DFT results

1. amorphous Si3N4 with 4.3 NH2 and 4.3 NH per nm², carrying the product of Mo(C6H6)2 → Mo(C6H6)* + C6H6, reaction Mo(C6H6)* + H2 → MoH(C6H6·H)*, 1.16 nm² cell, gas at 10 Pa: transition-state theory on HSE06-D3(BJ)//r2SCAN+rVV10 (remark: not checked against measurements; a lower path may exist; includes a rearrangement of the surface; its edge-sharing tetrahedra may be unusually reactive; its electronic state is in doubt; one patch of a glass that a learned potential made; the adsorbed molecule has a nearly broken bond; the precursor's own reaction is doubtful; the product can fall back, so it assumes a further step that takes 1 s; the slab has a lower form; with estimated vibrations) lg(r_net / s⁻¹) per site, competing pathways excluded, T = 150 °C -12.2, lg(r_net / s⁻¹) per site, competing pathways excluded, T = 250 °C -11.8, lg(r_net / s⁻¹) per site, competing pathways excluded, T = 350 °C -11.6, lg(r_net / s⁻¹) per site, competing pathways excluded, T = 450 °C -11.4
2. a-SiO2 with an OH site density of 4.1 sites/nm², reaction O-H* + Ru(EtCp)(dmpd) → O-Ru(EtCp)* + Hdmpd (Ru(EtCp)(dmpd) = (2,4-dimethylpentadienyl)(ethylcyclopentadienyl)ruthenium) at a full inhibitor layer of acetic acid (bound by AcOH + OH* → C2H3O2* + H2O; 3.4 per nm²), 1.45 nm² slab cell, gas phase at 10 Pa: transition-state theory on r2SCAN+rVV10 (remark: not checked against measurements; crowded by its periodic images; from a constrained structure, not a true saddle; one patch of a glass that a learned potential made; the slab has a lower form; with estimated vibrations) lg(r_net / s⁻¹) per site, competing pathways excluded, T = 150 °C -13.6, lg(r_net / s⁻¹) per site, competing pathways excluded, T = 250 °C -11.4, lg(r_net / s⁻¹) per site, competing pathways excluded, T = 350 °C -9.8
3. clean Ru(0001), reaction Hf(NMe2)4 → C8H23HfN4* + H* (by C-H scission; Hf(NMe2)4 = tetrakis(dimethylamido)hafnium) at a full inhibitor layer of acetic acid (bound by AcOH → C2H3O2* + ½ H2; 7.6 per nm²), 1.57 nm² slab cell, gas phase at 10 Pa: transition-state theory on rev-vdW-DF2//r2SCAN+rVV10 (remark: not checked against measurements; a higher saddle may lie on the way; a product has no bond to the surface, and might desorb; assumes that the H is carried off; the inhibitors move aside, over an unknown barrier; with estimated vibrations) lg(r_net / s⁻¹) per site, competing pathways excluded, T = 150 °C -35.1, lg(r_net / s⁻¹) per site, competing pathways excluded, T = 250 °C -29.7, lg(r_net / s⁻¹) per site, competing pathways excluded, T = 350 °C -26.0
4. a-HfO2 with an OH site density of 6.7 sites/nm², reaction C3H7Cl2Si* + H* → C3H8 + Cl2Si* at a full inhibitor layer of trichloro(propyl)silane (bound by Si(nPr)Cl3 + H* → SiC3H7Cl2* + HCl; 2.5 per nm²), 1.19 nm² supercell: transition-state theory on optB88-vdW//r2SCAN+rVV10 (remark: r2SCAN+rVV10 missed its lab check on layers' densities and losses; a lower path may exist; one patch of a glass that a learned potential made; the loss may only thin the layer; with estimated vibrations) lg(r_net / s⁻¹) per site, competing pathways excluded, T = 150 °C -13.6, lg(r_net / s⁻¹) per site, competing pathways excluded, T = 250 °C -8.6, lg(r_net / s⁻¹) per site, competing pathways excluded, T = 350 °C -5.2, lg(r_net / s⁻¹) per site, competing pathways excluded, T = 450 °C -2.8